Calculated properties

## IrFe<sub>2</sub>Mn [I4/mmm]
r²SCAN results
calculated E<sub>g</sub>^SOC: 0.00 eV